Computed values

compound; space group; theory; result; expt.
K₂AgAsCl₆; I4/m; r2SCAN+rVV10, averaged at 300 K; average effective mass of holes 0.51 mₑ; -
orthorhombic distrontium germanide; Pnma; r2SCAN+rVV10, averaged at 300 K; average effective mass of holes 0.62 mₑ; -
TlCrGeS4; Pm; r2SCAN, averaged at 300 K; average effective mass of holes 1.61 mₑ; -
CdSnTeO₆; P312; a calculation of effective masses (r2SCAN on HSE06's structure, without spin-orbit coupling); "average effective mass of holes 1.99 mₑ; electron effective mass for density of states calculations 0.19 mₑ; effective electron mass mn* in the direction of lowest mass 0.19 mₑ; m*e along the heaviest axis 0.21 mₑ; valence-band DOS effective mass 3.42 mₑ; hole effective mass in the lightest direction 1.47 mₑ"; -
Cu₂Ga₃Se₄Br₃; Pm; r2SCAN+D4, averaged at 300 K; average effective mass of holes 0.77 mₑ; -
delafossite AgFeO2; R-3m; r2SCAN, averaged at 300 K; average effective mass of holes 1.757 mₑ; -
calcium aluminum phosphide (CaAl₂P₂); P6₃/mmc; r2SCAN+rVV10, averaged at 300 K; average effective mass of holes 0.27 mₑ; -
RbAcSiSe₄; P2₁/m; r2SCAN+rVV10, averaged at 300 K; average effective mass of holes 0.67 mₑ; -
O3-type potassium chromite; -; r2SCAN+U+rVV10, averaged at 300 K; average effective mass of holes 4.96 mₑ; -
barium manganese phosphide (BaMn₂P₂); I4/mmm; r2SCAN, averaged at 300 K; average effective mass of holes 1.13 mₑ; -
Si₃P₂; C2/m; r2SCAN, averaged at 300 K; average effective mass of holes 0.42 mₑ; -
barium lead sulfide (Ba₃Pb₅S₈); R3m; r2SCAN+rVV10, averaged at 300 K; average effective mass of holes 0.27 mₑ; -
CuIn₂Se₃I; P1; r2SCAN+rVV10, averaged at 300 K; average effective mass of holes 0.79 mₑ; -
GeIrSe; P2₁/c; r2SCAN+rVV10, averaged at 300 K; average effective mass of holes 0.63 mₑ; -
γ-gallium selenide; -; r2SCAN, averaged at 300 K; average effective mass of holes 0.50 mₑ; GaSe (phase not stated): hole mass = 0.5 m_e (density-of-states, approximate value, p-type, Hall constant)
CdZnGe₂O₆; R3; r2SCAN, averaged at 300 K; average effective mass of holes 4.06 mₑ; -
hafnium germanate; I4₁/amd; a calculation of effective masses (r2SCAN on HSE06's structure, without spin-orbit coupling); "average effective mass of holes 2.63 mₑ; electron effective mass for density of states calculations 0.49 mₑ; effective electron mass mn* in the direction of lowest mass 0.40 mₑ; m*e along the heaviest axis 0.56 mₑ; splitting between the lowest and next conduction bands at the conduction band minimum 1.41 eV; valence-band DOS effective mass 4.25 mₑ"; -
Cu₃Sn₄Te₂I₇; P3m1; a calculation of effective masses (r2SCAN on HSE06+D3's structure, without spin-orbit coupling); "average effective mass of holes 0.81 mₑ; electron effective mass for density of states calculations 0.43 mₑ; effective electron mass mn* in the direction of lowest mass 0.24 mₑ; splitting between the lowest and next conduction bands at the conduction band minimum 0.34 eV; valence-band DOS effective mass 0.90 mₑ; hole effective mass in the lightest direction 0.54 mₑ"; -
Cd₇Se₆Cl₂; P4̄m2; r2SCAN+rVV10, averaged at 300 K; average effective mass of holes 0.99 mₑ; -
ZnGa₂SiN₄; I4̄2m; r2SCAN, averaged at 300 K; average effective mass of holes 1.57 mₑ; -
Cd₂ScSbO₆; R3; a calculation of effective masses (r2SCAN on HSE06's structure, without spin-orbit coupling); "average effective mass of holes 4.83 mₑ; electron effective mass for density of states calculations 0.31 mₑ; effective electron mass mn* in the direction of lowest mass 0.32 mₑ; m*e along the heaviest axis 0.32 mₑ; splitting between the lowest and next conduction bands at the conduction band minimum 2.94 eV; valence-band DOS effective mass 14.18 mₑ"; -
germanium dioxide; I4₁/amd; r2SCAN, averaged at 300 K; average effective mass of holes 2.827 mₑ; -
magnesium indium selenide; R3̄m; r2SCAN, averaged at 300 K; average effective mass of holes 2.53 mₑ; -
TlCrF4; P4/mmm; r2SCAN, averaged at 300 K; average effective mass of holes 13.50 mₑ; -